r2SCAN, of the electrons alone, at long wavelengths gives MoTe2O7 [Pmn21] a birefringence of 0.111 and a refractive index of 2.089.
r2SCAN, of the electrons alone, at long wavelengths predicts that tetragonal KNa4I4Cl [No. 87] has a birefringence of 0.006 and a refractive index of 1.730.
r2SCAN, of the electrons alone, at long wavelengths predicts that rock-salt NaF [No. 225] has a birefringence of 0.000 and a refractive index of 1.349. Experimentally, it has a refractive index of 1.3319 (at 405 nm).
r2SCAN, of the electrons alone, at long wavelengths gives trigonal Al3AsO6 [No. 147] a birefringence of 0.058 and a refractive index of 1.784.